Computed values

At the MACE-MPA-0 (machine-learned potential) level, the (100) orthorhombic ordered Si0.5Ge0.5O2 surface in Cmmm (film thickness 9.2 Å) shows a surface energy of 1.20 J/m².

According to optB88-vdW, the (100) tetragonal RhLaSi3 surface in I4mm (film thickness 8.5 Å) (remark: doubtful: it includes the strain energy of another functional's geometry) has a surface energy of 1.26 J/m².

According to PBE, the (001) scheelite zirconium germanate surface (film thickness 10.5 Å) (remark: doubtful: it includes the strain energy of another functional's geometry) has a surface energy of 0.80 J/m².

At the r2SCAN level, the (11-20) rhombohedral YTlS2 surface in R-3m (film thickness 7.9 Å) shows a surface energy of 0.70 J/m².

According to revPBE, the (100) monoclinic Sc4YN5 surface in C2/m (film thickness 14.1 Å) (remark: doubtful: it includes the strain energy of another functional's geometry) has a surface energy of 2.79 J/m².

At the PBE+D3 level, a (001) slab of high-temperature clinoenstatite (magnesium metasilicate) (film thickness 4.9 Å) (remark: doubtful: it includes the strain energy of another functional's geometry) shows a surface energy of 1.36 J/m².

According to PW91, the (11-20) rhombohedral AlAg surface in R-3m (film thickness 10.4 Å) (remark: doubtful: it includes the strain energy of another functional's geometry) has a surface energy of 0.79 J/m².

At the PBEsol level, the (11-20) trigonal AlIn2As2Sb surface in P3m1 (film thickness 8.6 Å) shows a surface energy of 0.46 J/m².

At the PBEsol level, the (10-10) surface of Nb2C in P-3m1 (10.9 Å film) (remark: doubtful: it includes the strain energy of another functional's geometry) shows a surface energy of 3.29 J/m².

According to PET-OMat-S (machine-learned potential), the (010) orthorhombic palladium monosilicide surface (film thickness 6.8 Å) has a surface energy of 1.20 J/m².

At the SevenNet-l3i5 (machine-learned potential) level, the (010) orthorhombic molybdenum nickel boride surface in Immm (film thickness 6.7 Å) shows a surface energy of 2.99 J/m².

According to r2SCAN, the (110) tetragonal NbTiC2 surface in P4/mmm (film thickness 6.6 Å) has a surface energy of 1.58 J/m².

At the PBE level, the (110) surface of rock-salt ScN in Fm-3m (6.4 Å film) shows a surface energy of 2.48 J/m².

According to LDA, the (110) alpha-tungsten surface (film thickness 11.3 Å) (remark: doubtful: it includes the strain energy of another functional's geometry) has a surface energy of 3.67 J/m². In experiments on W (bcc, Im-3m), the mean surface energy is 2.8 J/m².

According to LDA (VWN), the (0001) hcp cobalt surface in P6_3/mmc (film thickness 6.0 Å) (remark: doubtful: it includes the strain energy of another functional's geometry) has a surface energy of 2.79 J/m². When Co (β (HCP), P63/mmc) is measured, the mean surface energy is 2.1 J/m².

At the PET-OMAD-S (machine-learned potential) level, the (110) tetragonal VTaC2 surface in P4/mmm (film thickness 10.9 Å) shows a surface energy of 1.42 J/m².

At the PBE level, the (110) CsCl-type nickel monoaluminide surface (film thickness 8.2 Å) shows a surface energy of 1.56 J/m².

At the LDA level, the (110) tetragonal lanthanum dicarbide surface in I4/mmm (film thickness 14.0 Å) (remark: doubtful: it includes the strain energy of another functional's geometry) shows a surface energy of 0.75 J/m².

At the PBEsol level, the (100) rutile vanadium dioxide surface (film thickness 4.5 Å) shows a surface energy of 0.83 J/m².

At the r2SCAN+rVV10 level, the (110) tetragonal calcium chromate surface in I4_1/amd (film thickness 10.4 Å) (remark: doubtful) shows a surface energy of 0.68 J/m².

At the PET-OMat-S (machine-learned potential) level, the (001) tetragonal ordered Hf0.2Zr0.8N surface in I4/m (film thickness 9.1 Å) shows a surface energy of 1.16 J/m².

According to PET-OMAD-S+D3(BJ) (machine-learned potential), the (11-20) rhombohedral ordered Mg0.5Zn0.5Se surface in R3m (film thickness 16.6 Å) has a surface energy of 0.65 J/m².

According to PET-OMat-S (machine-learned potential), the (100) tetragonal lithium cobalt phosphate surface in I-4 (film thickness 11.9 Å) has a surface energy of 0.62 J/m².

According to PBE, the (010) marcasite iron ditelluride surface in Pnnm (film thickness 9.4 Å) (remark: doubtful) has a surface energy of 0.83 J/m².

At the BLYP level, the (001) α-cristobalite-like carbon dioxide surface in P4_12_12 (film thickness 9.9 Å) (remark: doubtful: it includes the strain energy of another functional's geometry) shows a surface energy of -0.93 J/m².

According to PBE, the (11-20) surface of CuZnS2 in P3m1 (3.8 Å film) has a surface energy of 0.31 J/m².

According to PBE, the (100) MnP-type nickel monosilicide surface (film thickness 10.2 Å) has a surface energy of 2.13 J/m².

According to PET-OMat-S+D3(BJ) (machine-learned potential), the (100) surface of beta-Ga2O3 in C2/m (6.1 Å film) has a surface energy of 0.68 J/m².

At the PBEsol level, the (001) monoclinic TiSiGe surface in P2/c (film thickness 9.0 Å) shows a surface energy of 1.90 J/m².

At the PBEsol level, the (11-20) hexagonal ordered Mo0.5W0.5N surface in P-6m2 (film thickness 8.5 Å) shows a surface energy of 2.15 J/m².

At the LDA level, the (11-20) trigonal ordered AlP0.5Sb0.5 surface in P3m1 (film thickness 10.2 Å) (remark: doubtful: it includes the strain energy of another functional's geometry) shows a surface energy of 0.62 J/m².

At the MACE-MPA-0 (machine-learned potential) level, the (11-20) hexagonal NbZrN2 surface in P-6m2 (film thickness 6.1 Å) shows a surface energy of 2.07 J/m².